| compound | case | functional | remark | result |
|---|---|---|---|---|
| amorphous InGaZnO4 of low density (5.24 g/cm³) | Zn atom (bonded to 4 O at 1.94 to 2.05 Å), defect-free, quenched sample 1 | HSE06 on r²SCAN geometries | such values missed their lab check; a learned potential made the glass | quadrupole coupling C_Q of ⁶⁷Zn 20.8 MHz |
| amorphous In-Ga-Zn oxide (In:Ga:Zn = 3:1:2) | Zn atom (bonded to 4 O; 3.41 Å from the defect) at an O vacancy holding one H (charge +1; as H on metal; the missing O was bonded to 2 In and 2 Zn; nearest metals Zn at 1.9 Å, In at 2.1 Å, In at 2.9 Å, Zn at 3.1 Å and Ga at 3.1 Å) | DFT (r2SCAN) | such values missed their lab check; a learned potential made the glass | quadrupole coupling C_Q of ⁶⁷Zn 16.6 MHz; field-gradient asymmetry η 0.58 |
| amorphous In-Ga-Zn-O (In:Ga:Zn = 1:1:2) | Zn atom (bonded to 4 O; to 5 O without the defect; 2.38 Å from the defect) at an O vacancy (charge +2; the missing O was bonded to 1 In, 1 Ga and 2 Zn; nearest metals Zn at 2.4 Å, Zn at 2.4 Å, Ga at 2.6 Å, Zn at 3.3 Å and Ga at 3.4 Å) | HSE06 on r²SCAN geometries | such values missed their lab check; a learned potential made the glass; includes a lasting rearrangement of the glass | quadrupole coupling C_Q of ⁶⁷Zn -24.4 MHz |